First-principles data

crystal  system  theory  remark  result
interstitial Rh in amorphous Al$_2$SiO$_5$  charge +2, Fermi level at mid-gap, mean over cells' lowest sites  PBEsol on r2SCAN geometries  not checked against measurements; a learned potential made the glass  solution energy (against bulk Rh) 4.12 eV; solution energy (against a free Rh atom) -2.55 eV
single Sc_Rh defect on a site 4.5 Å under the stepped (211) surface of Rh  -  r2SCAN+rVV10 on rescaled rev-vdW-DF2 geometries  the same calculation in rev-vdW-DF2 missed its lab check on pure metals; the slab may have a lower magnetic state  substitution energy (Sc taken from solid Sc, Rh returned to solid Rh) -1.95 eV